Calculations on a pair made of a native oxygen interstitial and magnesium incorporated on the zinc sublattice in indium gallium zinc oxide in P2/m (Ga and Zn ordered in rows, charge -2, atom: Ga with 5 O at 1.87 to 1.99 Å, 1.9 Å from the defect) with r²SCAN yield a ground-state Bader charge of Ga of 1.91 e and a Bader charge difference Δq of Ga (defective minus pristine crystal) of -0.02 e.

With transition-state theory on r2SCAN+rVV10, we obtain for the reaction O-H* + HfI4 → O-HfI3* + HI on methylated amorphous SiO2 (a model of SiOCH), with 2.8 Si-CH3 and 1.4 OH per nm² (1.45 nm² cell, gas at 10 Pa) (remark: not checked against measurements; one patch of a glass that a learned potential made; the slab may have a lower form) an Arrhenius desorption energy E_des of the gaseous product, T = 250 °C of 0.29 eV, a base-10 logarithm of the Arrhenius A factor for release of the gaseous product from the surface, in s⁻¹, at 250 °C of 13.9 and a decadic logarithm of the rate constant for release of the gaseous product from the surface in s⁻¹ at 250 °C of 11.1.

Calculations on the surface reaction CH3C(CH)C(CH2)(CH3)O(ads) + O(ads) → CH3C(C)C(CH2)(CH3)O(ads) + OH(ads) on Ru(0001) with rev-vdW-DF2 (remark: not checked against measurements) yield a reaction energy E_rxn, non-interacting separate adsorbates of 0.18 eV.

Calculations on the reaction Si3H8(g) → SiH(SiH3)2* + H* (dissociative adsorption) at two bonded surface atoms (bare Si and bare Si) on H-covered Si(110) surface, apart from the reacting sites (surface cell area 1.25 nm²) with transition-state theory on r2SCAN+rVV10 (remark: this method missed its lab check on barriers) yield a log10 of the rate coefficient in s⁻¹ for crossing the barrier out of the adsorbed state at 800 °C of 10.9 and a log10 of the rate coefficient in s⁻¹ for crossing the barrier out of the adsorbed state at 1000 °C of 11.2.

With LC-ωPBE-D3(BJ)/SMD//B3LYP-D4, we obtain for the reaction H2O + Si(OH)3(SiH2OH) → SiH2(OH)2 + SiH(OH)3 in aqueous solution (1 mol dm⁻³ in pure water, undissociated forms, no explicit solvent) (remark: checked against only a few measurements) a ΔG at 25 °C of -119.8 kJ/mol.

Calculations on the recoil ejection of HfF from the surface of initially bare monoclinic HfO2(-111), then modified (O replaced by 2 F: 5.3 per nm²) (kick along the outward normal to the group HfF as a whole, which has 3 Hf-O and 4 Hf-F bonds to the surface and whose Hf lies 1.86 Å below the highest atom, 1.31 nm² cell at 0 K, one trajectory after a recoil of 20.54 eV) with r2SCAN molecular dynamics (remark: may be off, as the trajectory didn't conserve energy well) yield a sum of the sphere-projected local magnetic moments on the HfF at 13.13 fs of 0.00 μ_B, a sum of the sphere-projected local magnetic moments on the HfF at 23.66 fs of 0.00 μ_B, a sum of the sphere-projected local magnetic moments on the HfF at 37.04 fs of 0.00 μ_B, a sum of the sphere-projected local magnetic moments on the HfF at 51.36 fs of 0.00 μ_B, a sum of the sphere-projected local magnetic moments on the HfF at 68.49 fs of 0.00 μ_B and a sum of the sphere-projected local magnetic moments on the HfF at 88.5 fs of 0.00 μ_B.